Simulation summary

formula; symmetry; case; functional; result
HgSc2SeTe3; P1, #1; -; DFT-r2SCAN; "lowest optical phonon at the zone centre (negative if imaginary) 26.23 cm⁻¹; mean electronic relative permittivity 7.386; long-wavelength refractive index (mean over directions) 2.718"
AuInS2; R-3m, #166; -; DFT-HSE06; theoretical band gap 1.84 eV
LaGaAl3; I4mm; -; DFT-PBEsol; "lowest optical phonon at the zone centre (negative if imaginary) 100.5 cm⁻¹; resistivity from phonons at 300 K (in the basal plane) 21.57 μΩ cm; resistivity from phonons at 300 K (along c) 14.29 μΩ cm; electron-phonon coupling constant λ 0.423; electrons' mean free path at 300 K 7.434 nm"
TaVWSi6; Fmm2; -; DFT-PBEsol; volume 13.5 Å³/atom
HfSnSe4; P2/m, #10; -; DFT-r2SCAN; density of states within about 0.2 eV of the Fermi level 0.156 states/eV per atom
Sr3MgIn2; P4/mmm, #123; -; r2SCAN+D4; volume 34.2 Å³/atom
MnCoTe; F-43m, #216; -3% uniaxial strain parallel to [111]; DFT-HSE06; theoretical band gap 0.00 eV
2H-CuAlO2; P6_3/mmc, #194; (11-20) biaxial strain, ε = +2%; PBEsol+DMFT; theoretical band gap 3.81 eV